First-principles data

* trigonal Fe$_3$Co$_2$Ni (No. 156): DFT (r2SCAN) (remark: not the ground state) density of states N(E) averaged over approximately E$_F$ ± 0.2 eV 0.846 states/eV per atom, degree of spin polarisation around E$_F$ -69.12 %, maximum spin magnetic moment on a single atom 2.988 μB
* (11$\bar{2}$0) rhombohedral titanium surface (No. 166), thickness t = 7.2 Å: DFT (PBEsol) density of states N(E) averaged over approximately E$_F$ ± 0.2 eV 1.482 states/eV per atom
* (110) tetragonal HfTi$_4$C$_2$N$_3$ surface (No. 107), thickness t = 8.6 Å: DFT (r2SCAN) density of states N(E) averaged over approximately E$_F$ ± 0.2 eV 0.310 states/eV per atom
* (010) orthorhombic Sr$_3$Al$_2$Ge$_2$ surface (No. 71), thickness t = 7.2 Å: DFT (PBEsol) density of states N(E) averaged over approximately E$_F$ ± 0.2 eV 0.620 states/eV per atom
* (010) rhombohedral ordered AlAs$_{0.5}$Sb$_{0.5}$ surface (No. 166), thickness t = 3.8 Å: DFT (PBEsol) (remark: doubtful) density of states N(E) averaged over approximately E$_F$ ± 0.2 eV 0.188 states/eV per atom
* hexagonal MnFe (No. 187): hybrid DFT (HSE06) density of states N(E) averaged over approximately E$_F$ ± 0.2 eV 0.845 states/eV per atom, mean Fermi velocity ⟨v$_F$⟩ 4.790 10⁵ m/s
* MoGeSi (P4/nmm), (100) surface, 5.1 Å film: hybrid DFT (HSE06) density of states N(E) averaged over approximately E$_F$ ± 0.2 eV 0.397 states/eV per atom
* (10$\bar{1}$1) rhombohedral Ag$_2$Cu$_3$ surface (No. 166), thickness t = 4.7 Å: DFT (r2SCAN) density of states N(E) averaged over approximately E$_F$ ± 0.2 eV 0.264 states/eV per atom